Calculated properties

PBEsol+DMFT run on RuGeSi [P4/nmm, tetragonal], (001) surface, 10.7 Å thick film finished: computed band gap = 0.00 eV
PBEsol run on KNbO3 [P4mm, tetragonal], Se replacing O (next to 2 Nb), 1 out of 24 finished: substitution energy = 5.30 eV
r2SCAN run on UCu2Ge2 [I4/mmm, tetragonal], (100) surface, 7.9 Å thick film finished: net magnetic moment = 0.61 μB/atom
r2SCAN run on Sc5Pd4Zn [P4/mmm, tetragonal], (110) surface, 4.6 Å thick film finished: work function = 3.49 eV
HSE06+D3(BJ) run on TiVPtSe6 [Cm], sheet, 2 layers (remark: doubtful: the run may have ended in a false, metastable or unconverged electronic or spin state) finished: net magnetic moment = 0.12 μB/atom
r²SCAN+SOC run on Pt2NiAgCu8 [P2/m, monoclinic], neutral Cu vacancy (site 3 of 5), 24-atom cell, chemical potentials of the pure elements (remark: doubtful: it includes the strain energy of another functional's geometry) finished: formation energy = 1.50 eV
r2SCAN run on ordered BaY2Se1.5S1.5 [C2/m, monoclinic] finished: mean distance from S to its 6 nearest neighbours = 2.940 Å, mean distance from Se to its 6 nearest neighbours = 2.976 Å
HSE06 run on MgCd3Hg2Te6 [P1, triclinic], P replacing Te (site 1 of 6), 1 out of 12 (remark: doubtful: it includes the strain energy of another functional's geometry) finished: substitution energy = 2.08 eV
r²SCAN+rVV10 run on YCoSi [P4/nmm, tetragonal], (100) surface, 9.8 Å thick film finished: work function = 3.42 eV
LDA run on CaGeO3 wollastonite, Mn replacing Ge (site 2 of 3), 1 out of 6 (remark: doubtful: it includes the strain energy of another functional's geometry) finished: substitution energy = 1.27 eV
r²SCAN+rVV10 run on Cr3Si-type V3Ni, Pb replacing Ni, 1 out of 8 finished: substitution energy = 2.29 eV
r2SCAN run on Cu6ZnO8 [Fm-3m, cubic], Mn replacing Zn, 1 out of 4 finished: mean distance from the doped site to its 8 nearest neighbours = 2.165 Å